{"compound": "amorphous InGaZnO4", "system": "Zn atom (bonded to 4 O; 3.05 Å from the defect) at an O vacancy (charge +2; the missing O was bonded to 3 In and 1 Zn; nearest metals In at 2.2 Å, In at 2.4 Å, Zn at 2.5 Å, In at 2.5 Å and Zn at 3.1 Å)", "method": "r2SCAN meta-GGA", "remark": "such values missed their lab check; a learned potential made the glass", "C_Q(⁶⁷Zn) [MHz]": -15.8, "electric field gradient asymmetry parameter": 0.83}